DFT results

| compound | space group | functional | result | measured |
|---|---|---|---|---|
| S4SiZn2 | I-4 | r2SCAN+rVV10 | calculated band gap Eg 3.2 eV | - |
| USb | Pm-3m | r2SCAN | formation enthalpy -0.6 eV per atom | USb (Fm-3m): formation enthalpy -139 kJ/mol (298.15 K, direct reaction calorimetry) |
| Hf3Os3W2 | P6_3/mcm | PBE | formation enthalpy -0.3 eV per atom | - |
| CuSTl | Pnma | HSE06 | calculated minimum direct band gap 1.52 eV; calculated band-gap energy (incl. SOC) 1.20 eV | - |
| MgNiSb | I4/mmm | r2SCAN+rVV10 | formation enthalpy -0.2 eV per atom | - |
| As2BaRh2 | P3_221 | r2SCAN | volume 22 Å^3/atom | - |
| Li3N3OsSr | R-3 | r2SCAN | magnetization M 0.0 μ_B/atom | - |
| Br4Cl2Cs2Pd | I4/mmm | r2SCAN | calculated band gap Eg 0.8 eV | - |